At the HSE06 + SOC level, holes in Sr4P2Te (Fd-3m) shows a Seebeck coefficient at 600 K and a carrier concentration of 1e+18 cm⁻³ of 760 μV K⁻¹, a Seebeck coefficient at 600 K and a carrier concentration of 1e+19 cm⁻³ of 562 μV K⁻¹, a Seebeck coefficient at 600 K and a carrier concentration of 1e+20 cm⁻³ of 363 μV K⁻¹ and a Seebeck coefficient at 600 K and a carrier concentration of 1e+21 cm⁻³ of 164 μV K⁻¹.
At the r²SCAN + SOC level, mobile holes (h⁺) in ZnGa2Te4 (P-42m, tetragonal) (remark: The undoped crystal's own electrons and holes change the coefficient by 10 μV/K or more up to 10¹⁸ per cm³ at 900 K, and the second set's often at heavier doping and lower temperature too. Those values hang on the gap, and on giving electrons and holes the same relaxation time. r2SCAN usually makes a gap too narrow. HSE06 gives these bands a gap of 1.08 eV) shows a Seebeck coefficient at room temperature and a carrier concentration of 1e+18 cm⁻³ of 461 μV K⁻¹, a Seebeck coefficient at room temperature and a carrier concentration of 1e+19 cm⁻³ of 276 μV K⁻¹, a Seebeck coefficient at room temperature and a carrier concentration of 1e+20 cm⁻³ of 128 μV K⁻¹ and a Seebeck coefficient at room temperature and a carrier concentration of 1e+21 cm⁻³ of 40 μV K⁻¹.
According to r²SCAN + SOC, holes in β-Ca2SiO4 (P21/c) (remark: The holes are so heavy that they may hop rather than move in bands, which the calculation assumes) has a maximum PF/τ at room temperature of 8.0 ×10¹⁰ W/(m K² s), a maximum PF/τ at 600 K of 7.7 ×10¹⁰ W/(m K² s) and a maximum PF/τ at 900 K of 8.1 ×10¹⁰ W/(m K² s).
At the r²SCAN + SOC level, mobile holes (h⁺) in CdInSbS (R3m, rhombohedral) (remark: The undoped crystal's own electrons and holes change the coefficient by 10 μV/K or more up to 10¹⁹ per cm³ at 300 K, up to 10¹⁹ at 600 K and up to 10²⁰ at 900 K, and the second set's often at heavier doping and lower temperature too. Those values hang on the gap, and on giving electrons and holes the same relaxation time. r2SCAN usually makes a gap too narrow. HSE06 gives these bands a gap of 0.04 eV) shows a Seebeck coefficient at 600 K and a carrier concentration of 1e+18 cm⁻³ of 21 μV K⁻¹, a Seebeck coefficient at 600 K and a carrier concentration of 1e+19 cm⁻³ of 64 μV K⁻¹ and a Seebeck coefficient at 600 K and a carrier concentration of 1e+20 cm⁻³ of 102 μV K⁻¹.